Q: What does Boltzmann equation in r2SCAN, with Al's mass set to 69.7 give for CuAu-I AlInAs2 (temperature: 300, mass of: Al, mass: 69.7)?
A: The average lattice thermal conductivity at 300 K (BTE, r2SCAN) with the atomic mass of one element changed is 22.20 W/(m·K), the largest principal value of the r2SCAN BTE lattice thermal conductivity tensor at 300 K with the mass of one element artificially altered is 23.69 W/(m·K), the lattice thermal conductivity along the least conductive direction at 300 K (BTE, r2SCAN, one element's atomic mass modified) is 19.21 W/(m·K), the κ_L,max/κ_L,min at 300 K (r²SCAN, BTE, mass of one element modified) is 1.23, the isotopically pure average lattice thermal conductivity at 300 K (r2SCAN, BTE, one element's mass changed) is 22.22 W/(m·K) and the mean relative phonon linewidth at 300 K (BTE, r2SCAN, one element's mass changed) is 0.66 %.

Task: estimate the Boltzmann equation in r2SCAN, with B's mass set to 2 result for NdGa3B4O12 (R32, no. 155) (temperature: 300, mass of: B, mass: 2.0).
Answer: average lattice thermal conductivity at 300 K (BTE, r2SCAN) with the atomic mass of one element changed 5.03 W/(m·K), largest principal value of the r2SCAN BTE lattice thermal conductivity tensor at 300 K with the mass of one element artificially altered 5.66 W/(m·K), lattice thermal conductivity along the least conductive direction at 300 K (BTE, r2SCAN, one element's atomic mass modified) 4.71 W/(m·K), κ_L,max/κ_L,min at 300 K (r²SCAN, BTE, mass of one element modified) 1.20, isotopically pure average lattice thermal conductivity at 300 K (r2SCAN, BTE, one element's mass changed) 5.09 W/(m·K) and mean relative phonon linewidth at 300 K (BTE, r2SCAN, one element's mass changed) 1.89 %

Q: What does Boltzmann equation in r2SCAN+rVV10, with Hg's mass set to 112.4 give for Ga2HgGeAs4 (I-42m, no. 121) (temperature: 300, mass of: Hg, mass: 112.4)?
A: The average lattice thermal conductivity at 300 K (BTE, r2SCAN) with the atomic mass of one element changed is 7.25 W/(m·K), the largest principal value of the r2SCAN BTE lattice thermal conductivity tensor at 300 K with the mass of one element artificially altered is 7.49 W/(m·K), the lattice thermal conductivity along the least conductive direction at 300 K (BTE, r2SCAN, one element's atomic mass modified) is 6.77 W/(m·K), the κ_L,max/κ_L,min at 300 K (r²SCAN, BTE, mass of one element modified) is 1.11, the isotopically pure average lattice thermal conductivity at 300 K (r2SCAN, BTE, one element's mass changed) is 7.32 W/(m·K) and the mean relative phonon linewidth at 300 K (BTE, r2SCAN, one element's mass changed) is 1.24 %.

Q: What does Boltzmann equation in r2SCAN, with Ag's mass set to 197 give for AgGdTe2 (P-421m, no. 113) (temperature: 300, mass of: Ag, mass: 197.0) (remark: without scattering by spins)?
A: The average lattice thermal conductivity at 300 K (BTE, r2SCAN) with the atomic mass of one element changed is 0.76 W/(m·K), the largest principal value of the r2SCAN BTE lattice thermal conductivity tensor at 300 K with the mass of one element artificially altered is 0.78 W/(m·K), the lattice thermal conductivity along the least conductive direction at 300 K (BTE, r2SCAN, one element's atomic mass modified) is 0.72 W/(m·K), the κ_L,max/κ_L,min at 300 K (r²SCAN, BTE, mass of one element modified) is 1.09, the isotopically pure average lattice thermal conductivity at 300 K (r2SCAN, BTE, one element's mass changed) is 0.76 W/(m·K) and the lattice thermal conductivity along the a axis at 300 K from the Boltzmann transport equation in r2SCAN with the atomic mass of one element changed is 0.78 W/(m·K).

Q: What does Boltzmann equation in r2SCAN, with Ag's mass set to 197 give for AgLaCa2F8 (I4/mmm, no. 139) (temperature: 300, mass of: Ag, mass: 197.0)?
A: The average lattice thermal conductivity at 300 K (BTE, r2SCAN) with the atomic mass of one element changed is 2.43 W/(m·K), the largest principal value of the r2SCAN BTE lattice thermal conductivity tensor at 300 K with the mass of one element artificially altered is 2.47 W/(m·K), the lattice thermal conductivity along the least conductive direction at 300 K (BTE, r2SCAN, one element's atomic mass modified) is 2.35 W/(m·K), the κ_L,max/κ_L,min at 300 K (r²SCAN, BTE, mass of one element modified) is 1.05, the isotopically pure average lattice thermal conductivity at 300 K (r2SCAN, BTE, one element's mass changed) is 2.43 W/(m·K) and the mean relative phonon linewidth at 300 K (BTE, r2SCAN, one element's mass changed) is 5.00 %.

Task: estimate the Boltzmann equation in r2SCAN, with O's mass set to 48 result for Mo2O3 (R-3c, no. 167) (temperature: 300, mass of: O, mass: 48.0) (remark: without scattering by electrons).
Answer: average lattice thermal conductivity at 300 K (BTE, r2SCAN) with the atomic mass of one element changed 24.27 W/(m·K), largest principal value of the r2SCAN BTE lattice thermal conductivity tensor at 300 K with the mass of one element artificially altered 29.98 W/(m·K), lattice thermal conductivity along the least conductive direction at 300 K (BTE, r2SCAN, one element's atomic mass modified) 21.42 W/(m·K), κ_L,max/κ_L,min at 300 K (r²SCAN, BTE, mass of one element modified) 1.40, isotopically pure average lattice thermal conductivity at 300 K (r2SCAN, BTE, one element's mass changed) 26.11 W/(m·K) and lattice thermal conductivity along the a axis at 300 K from the Boltzmann transport equation in r2SCAN with the atomic mass of one element changed 21.42 W/(m·K)

Q: What does Boltzmann equation in r2SCAN, with Be's mass set to 24.3 give for BeCdSi2P4 (I-4) (temperature: 300, mass of: Be, mass: 24.3)?
A: The average lattice thermal conductivity at 300 K (BTE, r2SCAN) with the atomic mass of one element changed is 19.69 W/(m·K), the largest principal value of the r2SCAN BTE lattice thermal conductivity tensor at 300 K with the mass of one element artificially altered is 20.07 W/(m·K), the lattice thermal conductivity along the least conductive direction at 300 K (BTE, r2SCAN, one element's atomic mass modified) is 18.92 W/(m·K), the κ_L,max/κ_L,min at 300 K (r²SCAN, BTE, mass of one element modified) is 1.06, the isotopically pure average lattice thermal conductivity at 300 K (r2SCAN, BTE, one element's mass changed) is 20.26 W/(m·K) and the mean relative phonon linewidth at 300 K (BTE, r2SCAN, one element's mass changed) is 0.54 %.

Task: estimate the Boltzmann equation in r2SCAN, with Mg's mass set to 112 result for MgY2Te4 (Fd-3m, no. 227) (temperature: 300, mass of: Mg, mass: 112.0).
Answer: average lattice thermal conductivity at 300 K (BTE, r2SCAN) with the atomic mass of one element changed 3.09 W/(m·K), largest principal value of the r2SCAN BTE lattice thermal conductivity tensor at 300 K with the mass of one element artificially altered 3.09 W/(m·K), lattice thermal conductivity along the least conductive direction at 300 K (BTE, r2SCAN, one element's atomic mass modified) 3.09 W/(m·K), κ_L,max/κ_L,min at 300 K (r²SCAN, BTE, mass of one element modified) 1.00, isotopically pure average lattice thermal conductivity at 300 K (r2SCAN, BTE, one element's mass changed) 3.13 W/(m·K) and mean relative phonon linewidth at 300 K (BTE, r2SCAN, one element's mass changed) 1.32 %

Q: What does Boltzmann equation in r2SCAN+rVV10, with Ga's mass set to 114.8 give for GaSn2Sb (I-42d) (temperature: 300, mass of: Ga, mass: 114.8) (remark: without scattering by electrons; metallic, and in good metals electrons carry most of the heat; the lattice part leaves out scattering by electrons, so may be too high)?
A: The average lattice thermal conductivity at 300 K (BTE, r2SCAN) with the atomic mass of one element changed is 12.06 W/(m·K), the largest principal value of the r2SCAN BTE lattice thermal conductivity tensor at 300 K with the mass of one element artificially altered is 12.36 W/(m·K), the lattice thermal conductivity along the least conductive direction at 300 K (BTE, r2SCAN, one element's atomic mass modified) is 11.47 W/(m·K), the κ_L,max/κ_L,min at 300 K (r²SCAN, BTE, mass of one element modified) is 1.08, the isotopically pure average lattice thermal conductivity at 300 K (r2SCAN, BTE, one element's mass changed) is 12.34 W/(m·K) and the lattice thermal conductivity along the a axis at 300 K from the Boltzmann transport equation in r2SCAN with the atomic mass of one element changed is 12.36 W/(m·K).

Task: estimate the Boltzmann equation in r2SCAN, with Sr's mass set to 137.3 result for Zr7Sr2O16 (R-3, no. 148) (temperature: 300, mass of: Sr, mass: 137.3).
Answer: average lattice thermal conductivity at 300 K (BTE, r2SCAN) with the atomic mass of one element changed 4.92 W/(m·K), largest principal value of the r2SCAN BTE lattice thermal conductivity tensor at 300 K with the mass of one element artificially altered 5.42 W/(m·K), lattice thermal conductivity along the least conductive direction at 300 K (BTE, r2SCAN, one element's atomic mass modified) 4.67 W/(m·K), κ_L,max/κ_L,min at 300 K (r²SCAN, BTE, mass of one element modified) 1.16, isotopically pure average lattice thermal conductivity at 300 K (r2SCAN, BTE, one element's mass changed) 4.93 W/(m·K) and mean relative phonon linewidth at 300 K (BTE, r2SCAN, one element's mass changed) 2.40 %

Task: estimate the Boltzmann equation in r2SCAN+rVV10, with S's mass set to 128 result for BiIrS (P213) (temperature: 300, mass of: S, mass: 128.0).
Answer: average lattice thermal conductivity at 300 K (BTE, r2SCAN) with the atomic mass of one element changed 9.89 W/(m·K), largest principal value of the r2SCAN BTE lattice thermal conductivity tensor at 300 K with the mass of one element artificially altered 9.89 W/(m·K), lattice thermal conductivity along the least conductive direction at 300 K (BTE, r2SCAN, one element's atomic mass modified) 9.89 W/(m·K), κ_L,max/κ_L,min at 300 K (r²SCAN, BTE, mass of one element modified) 1.00, isotopically pure average lattice thermal conductivity at 300 K (r2SCAN, BTE, one element's mass changed) 10.01 W/(m·K) and mean relative phonon linewidth at 300 K (BTE, r2SCAN, one element's mass changed) 0.32 %

Task: estimate the Boltzmann equation in r2SCAN, with As's mass set to 31 result for Mg2Si2AsP3 (C2) (temperature: 300, mass of: As, mass: 31.0).
Answer: average lattice thermal conductivity at 300 K (BTE, r2SCAN) with the atomic mass of one element changed 24.41 W/(m·K), largest principal value of the r2SCAN BTE lattice thermal conductivity tensor at 300 K with the mass of one element artificially altered 25.01 W/(m·K), lattice thermal conductivity along the least conductive direction at 300 K (BTE, r2SCAN, one element's atomic mass modified) 23.95 W/(m·K), κ_L,max/κ_L,min at 300 K (r²SCAN, BTE, mass of one element modified) 1.04, isotopically pure average lattice thermal conductivity at 300 K (r2SCAN, BTE, one element's mass changed) 24.92 W/(m·K) and mean relative phonon linewidth at 300 K (BTE, r2SCAN, one element's mass changed) 0.62 %

Task: estimate the Boltzmann equation in r2SCAN, with H's mass set to 16 result for MgBa2H6 (P-3m1, no. 164) (temperature: 300, mass of: H, mass: 16.0).
Answer: average lattice thermal conductivity at 300 K (BTE, r2SCAN) with the atomic mass of one element changed 2.24 W/(m·K), largest principal value of the r2SCAN BTE lattice thermal conductivity tensor at 300 K with the mass of one element artificially altered 2.55 W/(m·K), lattice thermal conductivity along the least conductive direction at 300 K (BTE, r2SCAN, one element's atomic mass modified) 2.09 W/(m·K), κ_L,max/κ_L,min at 300 K (r²SCAN, BTE, mass of one element modified) 1.22, isotopically pure average lattice thermal conductivity at 300 K (r2SCAN, BTE, one element's mass changed) 2.25 W/(m·K) and mean relative phonon linewidth at 300 K (BTE, r2SCAN, one element's mass changed) 3.19 %

Task: estimate the Boltzmann equation in r2SCAN, with In's mass set to 16 result for thortveitite-type In2Si2O7 (temperature: 300, mass of: In, mass: 16.0).
Answer: average lattice thermal conductivity at 300 K (BTE, r2SCAN) with the atomic mass of one element changed 14.01 W/(m·K), largest principal value of the r2SCAN BTE lattice thermal conductivity tensor at 300 K with the mass of one element artificially altered 16.26 W/(m·K), lattice thermal conductivity along the least conductive direction at 300 K (BTE, r2SCAN, one element's atomic mass modified) 12.58 W/(m·K), κ_L,max/κ_L,min at 300 K (r²SCAN, BTE, mass of one element modified) 1.29, isotopically pure average lattice thermal conductivity at 300 K (r2SCAN, BTE, one element's mass changed) 14.04 W/(m·K) and mean relative phonon linewidth at 300 K (BTE, r2SCAN, one element's mass changed) 1.64 %

Q: What does Boltzmann equation in r2SCAN, with Ag's mass set to 197 give for AgK2P (Cmcm, no. 63) (temperature: 300, mass of: Ag, mass: 197.0)?
A: The average lattice thermal conductivity at 300 K (BTE, r2SCAN) with the atomic mass of one element changed is 1.47 W/(m·K), the largest principal value of the r2SCAN BTE lattice thermal conductivity tensor at 300 K with the mass of one element artificially altered is 1.74 W/(m·K), the lattice thermal conductivity along the least conductive direction at 300 K (BTE, r2SCAN, one element's atomic mass modified) is 1.27 W/(m·K), the κ_L,max/κ_L,min at 300 K (r²SCAN, BTE, mass of one element modified) is 1.37, the isotopically pure average lattice thermal conductivity at 300 K (r2SCAN, BTE, one element's mass changed) is 1.48 W/(m·K) and the mean relative phonon linewidth at 300 K (BTE, r2SCAN, one element's mass changed) is 3.36 %.

Q: What does Boltzmann equation in r2SCAN+rVV10, with Mg's mass set to 65.4 give for Mg4Te3Se (P-4m2, no. 115) (temperature: 300, mass of: Mg, mass: 65.4)?
A: The average lattice thermal conductivity at 300 K (BTE, r2SCAN) with the atomic mass of one element changed is 8.21 W/(m·K), the largest principal value of the r2SCAN BTE lattice thermal conductivity tensor at 300 K with the mass of one element artificially altered is 8.70 W/(m·K), the lattice thermal conductivity along the least conductive direction at 300 K (BTE, r2SCAN, one element's atomic mass modified) is 7.24 W/(m·K), the κ_L,max/κ_L,min at 300 K (r²SCAN, BTE, mass of one element modified) is 1.20, the isotopically pure average lattice thermal conductivity at 300 K (r2SCAN, BTE, one element's mass changed) is 8.49 W/(m·K) and the mean relative phonon linewidth at 300 K (BTE, r2SCAN, one element's mass changed) is 1.07 %.

Task: estimate the Boltzmann equation in r2SCAN, with Rh's mass set to 300 result for ternary skutterudite Rh2Ge3S3 (R-3, no. 148) (temperature: 300, mass of: Rh, mass: 300.0).
Answer: average lattice thermal conductivity at 300 K (BTE, r2SCAN) with the atomic mass of one element changed 13.27 W/(m·K), largest principal value of the r2SCAN BTE lattice thermal conductivity tensor at 300 K with the mass of one element artificially altered 13.63 W/(m·K), lattice thermal conductivity along the least conductive direction at 300 K (BTE, r2SCAN, one element's atomic mass modified) 13.09 W/(m·K), κ_L,max/κ_L,min at 300 K (r²SCAN, BTE, mass of one element modified) 1.04, isotopically pure average lattice thermal conductivity at 300 K (r2SCAN, BTE, one element's mass changed) 13.37 W/(m·K) and mean relative phonon linewidth at 300 K (BTE, r2SCAN, one element's mass changed) 0.60 %

Q: What does Boltzmann equation in r2SCAN, with Zn's mass set to 24.3 give for pyroxene ZnCaGe2O6 (temperature: 300, mass of: Zn, mass: 24.3)?
A: The average lattice thermal conductivity at 300 K (BTE, r2SCAN) with the atomic mass of one element changed is 4.47 W/(m·K), the largest principal value of the r2SCAN BTE lattice thermal conductivity tensor at 300 K with the mass of one element artificially altered is 6.01 W/(m·K), the lattice thermal conductivity along the least conductive direction at 300 K (BTE, r2SCAN, one element's atomic mass modified) is 3.32 W/(m·K), the κ_L,max/κ_L,min at 300 K (r²SCAN, BTE, mass of one element modified) is 1.81, the isotopically pure average lattice thermal conductivity at 300 K (r2SCAN, BTE, one element's mass changed) is 4.50 W/(m·K) and the mean relative phonon linewidth at 300 K (BTE, r2SCAN, one element's mass changed) is 2.27 %.

Task: estimate the Boltzmann equation in r2SCAN, with W's mass set to 58.7 result for wolframite WNiO4 (temperature: 300, mass of: W, mass: 58.7) (remark: without scattering by spins).
Answer: average lattice thermal conductivity at 300 K (BTE, r2SCAN) with the atomic mass of one element changed 10.89 W/(m·K), largest principal value of the r2SCAN BTE lattice thermal conductivity tensor at 300 K with the mass of one element artificially altered 14.29 W/(m·K), lattice thermal conductivity along the least conductive direction at 300 K (BTE, r2SCAN, one element's atomic mass modified) 8.62 W/(m·K), κ_L,max/κ_L,min at 300 K (r²SCAN, BTE, mass of one element modified) 1.66, isotopically pure average lattice thermal conductivity at 300 K (r2SCAN, BTE, one element's mass changed) 11.01 W/(m·K) and lattice thermal conductivity along the a axis at 300 K from the Boltzmann transport equation in r2SCAN with the atomic mass of one element changed 9.82 W/(m·K)

Task: estimate the Boltzmann equation in r2SCAN, with Mg's mass set to 79 result for Mg3TeSe2 (Cc) (temperature: 300, grain: 20, mass of: Mg, mass: 79.0).
Answer: average lattice thermal conductivity at 300 K (BTE, r2SCAN) with the atomic mass of one element changed 7.53 W/(m·K), largest principal value of the r2SCAN BTE lattice thermal conductivity tensor at 300 K with the mass of one element artificially altered 8.02 W/(m·K), lattice thermal conductivity along the least conductive direction at 300 K (BTE, r2SCAN, one element's atomic mass modified) 6.95 W/(m·K), κ_L,max/κ_L,min at 300 K (r²SCAN, BTE, mass of one element modified) 1.15, isotopically pure average lattice thermal conductivity at 300 K (r2SCAN, BTE, one element's mass changed) 7.83 W/(m·K) and mean relative phonon linewidth at 300 K (BTE, r2SCAN, one element's mass changed) 0.91 %

Task: estimate the Boltzmann equation in r2SCAN, with Sr's mass set to 40.1 result for SrZr(BO3)2 (R-3) (temperature: 300, mass of: Sr, mass: 40.1).
Answer: average lattice thermal conductivity at 300 K (BTE, r2SCAN) with the atomic mass of one element changed 5.25 W/(m·K), largest principal value of the r2SCAN BTE lattice thermal conductivity tensor at 300 K with the mass of one element artificially altered 6.08 W/(m·K), lattice thermal conductivity along the least conductive direction at 300 K (BTE, r2SCAN, one element's atomic mass modified) 3.59 W/(m·K), κ_L,max/κ_L,min at 300 K (r²SCAN, BTE, mass of one element modified) 1.69, isotopically pure average lattice thermal conductivity at 300 K (r2SCAN, BTE, one element's mass changed) 5.32 W/(m·K) and mean relative phonon linewidth at 300 K (BTE, r2SCAN, one element's mass changed) 2.22 %

Q: What does Boltzmann equation in r2SCAN, with Mg's mass set to 65.4 give for MgBe2Te3 (Cc) (temperature: 300, mass of: Mg, mass: 65.4)?
A: The average lattice thermal conductivity at 300 K (BTE, r2SCAN) with the atomic mass of one element changed is 10.77 W/(m·K), the largest principal value of the r2SCAN BTE lattice thermal conductivity tensor at 300 K with the mass of one element artificially altered is 11.13 W/(m·K), the lattice thermal conductivity along the least conductive direction at 300 K (BTE, r2SCAN, one element's atomic mass modified) is 10.34 W/(m·K), the κ_L,max/κ_L,min at 300 K (r²SCAN, BTE, mass of one element modified) is 1.08, the isotopically pure average lattice thermal conductivity at 300 K (r2SCAN, BTE, one element's mass changed) is 11.31 W/(m·K) and the mean relative phonon linewidth at 300 K (BTE, r2SCAN, one element's mass changed) is 0.67 %.

Task: estimate the Boltzmann equation in r2SCAN+rVV10, with Be's mass set to 65.4 result for BeZn3Te4 (I-42m, no. 121) (temperature: 300, mass of: Be, mass: 65.4).
Answer: average lattice thermal conductivity at 300 K (BTE, r2SCAN) with the atomic mass of one element changed 15.74 W/(m·K), largest principal value of the r2SCAN BTE lattice thermal conductivity tensor at 300 K with the mass of one element artificially altered 16.01 W/(m·K), lattice thermal conductivity along the least conductive direction at 300 K (BTE, r2SCAN, one element's atomic mass modified) 15.18 W/(m·K), κ_L,max/κ_L,min at 300 K (r²SCAN, BTE, mass of one element modified) 1.05, isotopically pure average lattice thermal conductivity at 300 K (r2SCAN, BTE, one element's mass changed) 16.31 W/(m·K) and mean relative phonon linewidth at 300 K (BTE, r2SCAN, one element's mass changed) 0.72 %

Task: estimate the Boltzmann equation in r2SCAN, with Ge's mass set to 118.7 result for CdCu2GeSeS3 (Cm, no. 8) (temperature: 300, mass of: Ge, mass: 118.7).
Answer: average lattice thermal conductivity at 300 K (BTE, r2SCAN) with the atomic mass of one element changed 4.68 W/(m·K), largest principal value of the r2SCAN BTE lattice thermal conductivity tensor at 300 K with the mass of one element artificially altered 5.24 W/(m·K), lattice thermal conductivity along the least conductive direction at 300 K (BTE, r2SCAN, one element's atomic mass modified) 4.04 W/(m·K), κ_L,max/κ_L,min at 300 K (r²SCAN, BTE, mass of one element modified) 1.30, isotopically pure average lattice thermal conductivity at 300 K (r2SCAN, BTE, one element's mass changed) 4.72 W/(m·K) and mean relative phonon linewidth at 300 K (BTE, r2SCAN, one element's mass changed) 3.01 %

Task: estimate the Boltzmann equation in r2SCAN, with O's mass set to 64 result for AuAgO2 (P21/c, no. 14) (temperature: 300, mass of: O, mass: 64.0).
Answer: average lattice thermal conductivity at 300 K (BTE, r2SCAN) with the atomic mass of one element changed 4.73 W/(m·K), largest principal value of the r2SCAN BTE lattice thermal conductivity tensor at 300 K with the mass of one element artificially altered 5.61 W/(m·K), lattice thermal conductivity along the least conductive direction at 300 K (BTE, r2SCAN, one element's atomic mass modified) 3.91 W/(m·K), κ_L,max/κ_L,min at 300 K (r²SCAN, BTE, mass of one element modified) 1.44, isotopically pure average lattice thermal conductivity at 300 K (r2SCAN, BTE, one element's mass changed) 4.74 W/(m·K) and mean relative phonon linewidth at 300 K (BTE, r2SCAN, one element's mass changed) 1.50 %

Q: What does Boltzmann equation in r2SCAN, with S's mass set to 82.9 give for Ga2CS (I-42d, no. 122) (temperature: 300, mass of: S, mass: 82.9)?
A: The average lattice thermal conductivity at 300 K (BTE, r2SCAN) with the atomic mass of one element changed is 27.27 W/(m·K), the largest principal value of the r2SCAN BTE lattice thermal conductivity tensor at 300 K with the mass of one element artificially altered is 30.14 W/(m·K), the lattice thermal conductivity along the least conductive direction at 300 K (BTE, r2SCAN, one element's atomic mass modified) is 25.84 W/(m·K), the κ_L,max/κ_L,min at 300 K (r²SCAN, BTE, mass of one element modified) is 1.17, the isotopically pure average lattice thermal conductivity at 300 K (r2SCAN, BTE, one element's mass changed) is 28.89 W/(m·K) and the mean relative phonon linewidth at 300 K (BTE, r2SCAN, one element's mass changed) is 0.29 %.

Q: What does Boltzmann equation in r2SCAN, with Li's mass set to 28 give for AlY2LiO (P4/mmm, no. 123) (temperature: 300, mass of: Li, mass: 28.0) (remark: without scattering by electrons; metallic, and in good metals electrons carry most of the heat; the lattice part leaves out scattering by electrons, so may be too high)?
A: The average lattice thermal conductivity at 300 K (BTE, r2SCAN) with the atomic mass of one element changed is 8.11 W/(m·K), the largest principal value of the r2SCAN BTE lattice thermal conductivity tensor at 300 K with the mass of one element artificially altered is 8.64 W/(m·K), the lattice thermal conductivity along the least conductive direction at 300 K (BTE, r2SCAN, one element's atomic mass modified) is 7.07 W/(m·K), the κ_L,max/κ_L,min at 300 K (r²SCAN, BTE, mass of one element modified) is 1.22, the isotopically pure average lattice thermal conductivity at 300 K (r2SCAN, BTE, one element's mass changed) is 8.34 W/(m·K) and the lattice thermal conductivity along the a axis at 300 K from the Boltzmann transport equation in r2SCAN with the atomic mass of one element changed is 8.64 W/(m·K).

Q: What does Boltzmann equation in r2SCAN+rVV10, with Ga's mass set to 27 give for SnGa4Sb2Se (I-42m, no. 121) (temperature: 300, mass of: Ga, mass: 27.0)?
A: The average lattice thermal conductivity at 300 K (BTE, r2SCAN) with the atomic mass of one element changed is 16.53 W/(m·K), the largest principal value of the r2SCAN BTE lattice thermal conductivity tensor at 300 K with the mass of one element artificially altered is 17.60 W/(m·K), the lattice thermal conductivity along the least conductive direction at 300 K (BTE, r2SCAN, one element's atomic mass modified) is 14.40 W/(m·K), the κ_L,max/κ_L,min at 300 K (r²SCAN, BTE, mass of one element modified) is 1.22, the isotopically pure average lattice thermal conductivity at 300 K (r2SCAN, BTE, one element's mass changed) is 17.05 W/(m·K) and the mean relative phonon linewidth at 300 K (BTE, r2SCAN, one element's mass changed) is 0.64 %.

Q: What does Boltzmann equation in r2SCAN+rVV10, with Se's mass set to 127.6 give for CuIn2PSe2 (I-4m2) (temperature: 300, mass of: Se, mass: 127.6)?
A: The average lattice thermal conductivity at 300 K (BTE, r2SCAN) with the atomic mass of one element changed is 7.11 W/(m·K), the largest principal value of the r2SCAN BTE lattice thermal conductivity tensor at 300 K with the mass of one element artificially altered is 8.26 W/(m·K), the lattice thermal conductivity along the least conductive direction at 300 K (BTE, r2SCAN, one element's atomic mass modified) is 4.82 W/(m·K), the κ_L,max/κ_L,min at 300 K (r²SCAN, BTE, mass of one element modified) is 1.72, the isotopically pure average lattice thermal conductivity at 300 K (r2SCAN, BTE, one element's mass changed) is 7.21 W/(m·K) and the mean relative phonon linewidth at 300 K (BTE, r2SCAN, one element's mass changed) is 1.45 %.

Q: What does Boltzmann equation in r2SCAN, with W's mass set to 96 give for scheelite WCaO4 (temperature: 300, mass of: W, mass: 96.0)?
A: The average lattice thermal conductivity at 300 K (BTE, r2SCAN) with the atomic mass of one element changed is 3.16 W/(m·K), the largest principal value of the r2SCAN BTE lattice thermal conductivity tensor at 300 K with the mass of one element artificially altered is 3.24 W/(m·K), the lattice thermal conductivity along the least conductive direction at 300 K (BTE, r2SCAN, one element's atomic mass modified) is 3.00 W/(m·K), the κ_L,max/κ_L,min at 300 K (r²SCAN, BTE, mass of one element modified) is 1.08, the isotopically pure average lattice thermal conductivity at 300 K (r2SCAN, BTE, one element's mass changed) is 3.17 W/(m·K) and the mean relative phonon linewidth at 300 K (BTE, r2SCAN, one element's mass changed) is 2.69 %.

Q: What does Boltzmann equation in r2SCAN+rVV10, with Hg's mass set to 65.4 give for ZnHgS2 (P-4m2, no. 115) (temperature: 300, mass of: Hg, mass: 65.4)?
A: The average lattice thermal conductivity at 300 K (BTE, r2SCAN) with the atomic mass of one element changed is 2.75 W/(m·K), the largest principal value of the r2SCAN BTE lattice thermal conductivity tensor at 300 K with the mass of one element artificially altered is 3.06 W/(m·K), the lattice thermal conductivity along the least conductive direction at 300 K (BTE, r2SCAN, one element's atomic mass modified) is 2.14 W/(m·K), the κ_L,max/κ_L,min at 300 K (r²SCAN, BTE, mass of one element modified) is 1.43, the isotopically pure average lattice thermal conductivity at 300 K (r2SCAN, BTE, one element's mass changed) is 2.78 W/(m·K) and the mean relative phonon linewidth at 300 K (BTE, r2SCAN, one element's mass changed) is 4.08 %.

Q: What does Boltzmann equation in r2SCAN, with Cd's mass set to 65.4 give for Sn2Cd2AsP3 (C2, no. 5) (temperature: 300, mass of: Cd, mass: 65.4)?
A: The average lattice thermal conductivity at 300 K (BTE, r2SCAN) with the atomic mass of one element changed is 15.53 W/(m·K), the largest principal value of the r2SCAN BTE lattice thermal conductivity tensor at 300 K with the mass of one element artificially altered is 16.78 W/(m·K), the lattice thermal conductivity along the least conductive direction at 300 K (BTE, r2SCAN, one element's atomic mass modified) is 14.19 W/(m·K), the κ_L,max/κ_L,min at 300 K (r²SCAN, BTE, mass of one element modified) is 1.18, the isotopically pure average lattice thermal conductivity at 300 K (r2SCAN, BTE, one element's mass changed) is 15.94 W/(m·K) and the mean relative phonon linewidth at 300 K (BTE, r2SCAN, one element's mass changed) is 0.89 %.